Simulation summary

compound  space group  case  functional  remark  result  observed
La$_{2}$TbTiO$_{6}$  P2$_{1}$/c  -  r²SCAN+U  -  crystallographic density D$_{x}$ 6.87 g/cm³; energy above the convex hull of competing phases 43 meV/atom  -
Gd2VO5  P21/m  -  r²SCAN+U  -  mean atomic volume 13.7 Å³/atom  -
Mg2VRh5B2  P4/mbm  (310) surface  DFT (r2SCAN)  -  surface energy per unit area 2.16 J/m^2  -
Co$_{8}$NiPd  P4/m  u: 7.0, double counting: fixed, bands: pbesol, kelvin: 600  PBEsol+DMFT at 600 K with U = 7 eV and a fixed double counting  -  magnetic-ion contribution to the states at the poorer edge of the DMFT gap (0 if there is no gap or a wide band sets it) 0.00 %  -
Ba5YbIn4F24  P4/m  -  hybrid DFT (HSE06)  -  theoretical bandgap 0.43 eV  -
Fe$_{5}$Ga$_{3}$  I4/mmm  -  DFT (r2SCAN)  -  magnetic moment 1.61 μB per atom  -
Hg3SeS2  Cc  -  HSEsol  -  theoretical bandgap 0.09 eV  -
Cu$_{2}$GaGe  P2$_{1}$/m  -  DFT (r2SCAN)  -  crystallographic density D$_{x}$ 7.21 g/cm³; energy above the convex hull of competing phases 46 meV/atom; energy of cohesion 3.67 eV atom⁻¹; N(E$_{F}$) 0.21 per eV per atom  -
BaMnFe4O8  P-31m  -  hybrid DFT (HSE06)  the magnetic order is undecided  highest magnetic moment on any atom 4.28 μB; μ_0M_s 0.32 T; FM stabilisation energy against the most favourable competing order -298 meV per magnetic atom  -
MgAl3GeN5  Pc  -  DFT (r2SCAN)  -  mean atomic volume 10.9 Å³/atom  -
Ba3Zn3N4  P4/mmm  -  DFT (r2SCAN)  -  ΔH$_{f}$ -0.44 eV atom⁻¹  -
HfTi$_{3}$O$_{5}$  P$\bar{1}$  -  r²SCAN+U  -  crystallographic density D$_{x}$ 6.24 g/cm³; energy above the convex hull of competing phases 95 meV/atom  -
MgRu5  Pm  -  DFT (r2SCAN)  -  mean atomic volume 14.8 Å³/atom  -
Hg2MnF6  P-1  -  r²SCAN+U+rVV10  -  mean atomic volume 14.3 Å³/atom  -
Li$_{3}$In$_{2}$Se$_{4}$F  Cmc2$_{1}$  -  DFT (r2SCAN)  -  ΔH$_{f}$ -1.45 eV atom⁻¹  -
MgMn2MoO6  P-1  -  r²SCAN+U  -  highest magnetic moment on any atom 4.08 μB; μ_0M_s 0.00 T; FM stabilisation energy against the most favourable competing order -7 meV per magnetic atom  -
(30$\bar{3}$1) Ni$_{3}$GaSi$_{2}$ surface  P6/mmm  no spin  DFT (r2SCAN)  -  surface energy per unit area 1.81 J/m^2  -
SrGePN$_{3}$  P2$_{1}$2$_{1}$2$_{1}$  -  DFT (r2SCAN)  -  ΔH$_{f}$ -0.73 eV atom⁻¹  -
Co4Pd6Pt4Be  I4/mmm  -  DFT (PBEsol)  -  crystallographic density D$_{x}$ 13.98 g/cm³; energy above the convex hull of competing phases 31 meV/atom; N(E$_{F}$) 0.93 per eV per atom  -
Cu2ZnGe2  R-3m  -  DFT (r2SCAN)  -  magnetic moment 0.00 μB per atom  -
InAsSe3  Pnma  -  r²SCAN+rVV10  -  ΔH$_{f}$ -0.38 eV atom⁻¹  -
Al2SeO6  P321  -  hybrid DFT (HSE06)  -  theoretical min. direct gap 4.90 eV; crystallographic density D$_{x}$ 4.79 g/cm³  -
TlFeTe2  Fdd2  -  hybrid DFT (HSE06)  -  theoretical min. direct gap 1.35 eV; theoretical E$_{g}$ (with SOC) 1.24 eV  TlFeTe2 (phase not stated): band gap 0.42 eV (electrical conductivity vs temperature)
VMn2C  Pnma  j: 1.05, double counting: fixed, bands: r2scan, kelvin: 600  r²SCAN+DMFT at 600 K with J = 1.05 eV and a fixed double counting  -  magnetic-ion contribution to the states at the poorer edge of the DMFT gap (0 if there is no gap or a wide band sets it) 0.00 %  -